Sc4FeRh5 (P4/mmm) | r2SCAN | log moment slope with log volume: 0.53 | hydrostatic bulk modulus: 157 GPa
Rh₄ZrLa₂Sb₃ (P-4m2) | r2SCAN | shear modulus: 28.0 GPa | Young's modulus: 77.6 GPa | Poisson ratio: 0.39 | density: 8.77 g/cm³ | hydrostatic bulk modulus: 111 GPa | universal anisotropy index: 0.93
CrMgLa₂O₆ (C2/m) | r²SCAN+U | density: 6.34 g/cm³
PuLi₂RbBr₆ (R3) | r²SCAN+rVV10 | sizes of spin moments (with spin-orbit coupling, Pu): 4.64 μB | net spin moment (with spin-orbit coupling): 4.86 μB per formula unit
Al₂Ir₂MnTi₂Mg (P-4m2), Mössbauer hyperfine parameters of 193Ir | r2SCAN | mean isomer shift against Ir metal: 1.00 mm/s
Ca(VO)₂(PO₄)₂·4H₂O (P1) | HSE06 | sizes of the largest moments within atomic spheres (V): 0.72 μB | sizes of the largest moments within atomic spheres (O): 0.11 μB
Zr3Sb5 (P-4n2) | r2SCAN | states at Fermi level with spin-orbit coupling: 0.39 per eV per atom
Ta₂Ti₄C₃S₃ (C2/c) | r2SCAN | mean Bader charge (Ti): 1.62 e | mean Bader charge (Ta): 1.76 e | mean Bader charge (C): -2.03 e | mean Bader charge (S): -1.30 e
Ga₃Au₄CuY₂ (P-4m2) | r2SCAN | unscreened plasma energy of free electrons: 4.89 eV | least unscreened plasma energy over polarisations: 3.60 eV | lowest plasmon: 11.59 eV | plasmonic quality −ε1/ε2 at 633 nm: 1.0 | sunlight absorbed by an opaque piece: 35 % | daylight through a 10 nm film: 43 %
CdNi₄Nd (F-43m) | r2SCAN | electrons per atom (filled shells, Nd 5d): 2.9 | band centre from the Fermi level (filled shells, Nd 5d): -2.65 eV | electrons per atom (filled shells, Ni 3d): 8.9 | band centre from the Fermi level (filled shells, Ni 3d): -1.64 eV | electrons per atom (filled shells, Cd 4d): 9.9 | band centre from the Fermi level (filled shells, Cd 4d): -9.11 eV
Hf₃YN₄ (P6₃/mmc) | r2SCAN | energy of formation: -1.91 eV/atom
CrTlI₄ (C2/c) | r²SCAN+U+rVV10 | energy above hull: 87 meV/atom | density: 4.73 g/cm³ | formation energy with spin-orbit coupling: -0.495 eV/atom